Pm2O3 (P-3m1), neutral Pm vacancy, 30-atom cell, Pm-rich by SevenNet-l3i5 (machine-learned potential) => defect formation enthalpy ΔHf 12.12 eV
RbH3O2 (Cmc21), K substituting for Rb, 1 in 6 by PBEsol => energy of substitution -0.02 eV
ZrTa2 (No. 227) by N12 => electronic density of states near the Fermi level (within about 0.4 eV) 1.863 states/eV per atom
Hf2TiIrO8 (No. 35), (100) surface plane, 10.0 Å thick layer by PBEsol => magnetic moment 0.04 μB per atom
Ag2GeTe3 (Cm), neutral Ag interstitial, 30-atom cell, from the pure elements by MS-PBEl (remark: doubtful: it includes the strain energy of another functional's geometry) => defect formation enthalpy ΔHf 0.45 eV
TiSn2S6, sheet by r²SCAN => conduction band minimum below the vacuum level 6.24 eV
CdO (No. 194), (11-20) surface plane, 9.6 Å thick layer by OFR2 => ionization potential (IP) 5.16 eV
Zr2Se (No. 194), Cl substitutional on Se (Cl_Se), 1 out of 8 by LDA => electronic density of states near the Fermi level (within about 0.4 eV) 0.702 states/eV per atom